Compound	Symmetry	System	Method	Remark	Result	experimental value
Ni5Cu3In4	P3m1	-	GGA-PBEsol	-	a-axis length 4.240 angstrom; c-axis length 10.57 angstrom; density 9.520 g/cm3; ⟨d_NN⟩ 2.565 angstrom	-
In2SbCl	-	two-dimensional (2D) nanosheet	r²SCAN	doubtful	orientationally averaged effective hole mass (harmonic average) 2.401 mₑ	-
TiTe2	-	sheet	PW91	-	near-Fermi-level density of states (DOS, window half-width ≈ 0.4 eV) 0.503 states/eV per atom	-
CaY2Ge2	P4/mbm	-	PET-OMat-S (machine-learned potential)	-	cell volume per atom 24.9 Å³ per atom	-
Ag2Cu3InSn2	Pm	-	r²SCAN+D3(BJ)	-	near-Fermi-level density of states (DOS, window half-width ≈ 0.2 eV) 0.325 states/eV per atom	-
alpha-Zr	P63/mmc	-	MEAM (force field)	-	Debye characteristic temperature from elastic data 284.9 K	Debye temperature = 291 K (calorimetric, low-temperature limit)
Ga2AlN3	P3m1	+2% biaxial strain in the (0001) plane	GGA-PBEsol	-	a-axis length 3.215 angstrom; c-axis length 7.656 angstrom; density 5.051 g/cm3; ⟨d_NN⟩ 1.931 angstrom; minimum first-shell coordination distance d_min of N 1.892 angstrom; largest N–ligand distance in the first coordination shell 1.964 angstrom	-
AgAuO	P4/mmm	-	GGA-PBEsol	-	near-Fermi-level density of states (DOS, window half-width ≈ 0.2 eV) 0.237 states/eV per atom; mean Fermi velocity ⟨v_F⟩ 7.522 10⁵ m/s; elastic stiffness constant C11 144.4 GPa; elastic stiffness constant C12 148.7 GPa; elastic stiffness constant C13 66.91 GPa; elastic stiffness constant C33 243.3 GPa	-